Formula; Space group; System; Functional; Static permittivity
MgKRbGeO4; I-4; -; DFT-PBEsol; 11.1
Ba2SH2; P-3m1; -; DFT-r2SCAN; 10.3
Sr2CN2BrI; Cm; -; DFT-PBEsol; 7.9
N2H8AtCl; F-43m; -; DFT-r2SCAN; 11.3
NaGaO2; R-3m; +2% biaxial strain in the (0001) plane; DFT-r2SCAN; 11.3
Na3ScY2O6; C2/m; -; DFT-PBEsol; 15.9
BaO4Br2; Ccce; -; DFT-PBEsol; 6.7
ScCl3; Pm-3m; -; DFT (LDA); 17.9